First-principles data

crystal & space group & system & theory & remark & theoretical E_gap [eV] & measured \\
\hline
Al2GaP3 & P3m1 & ε_[0001] = +1.6%, uniaxial & hybrid DFT (HSE06) & - & 2.25 & - \\
Nb4TaW5 & P4/mmm & - & hybrid DFT (HSE06) & - & 0.00 & - \\
Cd4HgTe6Zn & P3m1 & - & hybrid DFT (HSE06) & doubtful: differences from other cells or methods may come from unequal k-meshes, smearings or other settings & 1.22 & - \\
C2H4N2Te2 & P21/c & - & HSE06+D3 & - & 1.75 & - \\
NbNi3 & Pmmn & shear strain of +2.25% between the [010] and [100] directions & hybrid DFT (HSE06) & - & 0.00 & - \\
α-cristobalite O2Si & P41212 & - & HSE06@PBE & - & 7.41 & O2Si (amorphous): band gap 8.8 eV (photoconductivity threshold taken as the gap) \\
Cu3S3TaTe & R3m & ε_[1-100] = +1%, uniaxial & B3LYP & - & 2.91 & - \\
Bi3Cu2PSi2 & C2 & - & DFT (PBEsol) & - & 0.00 & - \\
Heusler MnNi2Sb & Fm-3m & - & DFT (PBEsol) & - & 0.00 & - \\
AsRuSe & P21 & - & DD-RSH-CAM & - & 1.50 & - \\
Cs2TeO2F4 & I4/mmm & at 2 GPa & DFT (r2SCAN) & - & 3.94 & - \\
Sb2SnTe4 & R-3m & 1.5 GPa & hybrid DFT (HSE06) & - & 0.32 & - \\
AgPbSeBr & P4/nmm & - & hybrid DFT (HSE06) & - & 0.00 & - \\
NbS2 & R-3m & -3% uniaxial strain along [11-20], other dimensions held & HISS & - & 0.00 & unstrained NbS2 (2H, P63/mmc): band gap 0 eV (a metal, no gap) \\
Ba4As2O & I4mm & - & hybrid DFT (HSE06) & - & 1.22 & - \\
AlTa4W5 & P4/mmm & -2.4% (100) biaxial strain & hybrid DFT (HSE06) & - & 0.00 & - \\